PbSnCdSe3 (P21/m, monoclinic) was studied in GGA-PBEsol, where its atomic volume equals 28.1 Å³ per atom.

Y3Sc3Al2N8 (R3m) (+1.5% uniaxial strain along [1-100]) was studied in HSE06 hybrid DFT, where its atomic volume equals 11.8 Å³ per atom.